Computed values

DFT-r2SCAN run on CaTiO3 (calcium titanate) (space group R3c, no. 161) finished: mass density = 3.98 g/cm^3, ΔE vs. competing phases = 10 meV per atom, cohesive energy per atom = 6.50 eV per atom [lab value: CaTiO3 (perovskite, Pnma): density = 4.01 g/cm³ (from specific gravity)]
r2SCAN+rVV10 run on Cs2NbO3F (space group Amm2) finished: mass density = 5.52 g/cm^3, ΔE vs. competing phases = 55 meV per atom, cohesive energy per atom = 5.30 eV per atom
DFT-r2SCAN run on Nd3Gd(BO3)4 (space group Pm, no. 6) finished: mass density = 5.92 g/cm^3, ΔE vs. competing phases = 10 meV per atom
DFT-r2SCAN run on Tm2PdSi3 (thulium palladium silicide) (space group P6/mmm, no. 191) finished: volume = 18.7 Å³ per atom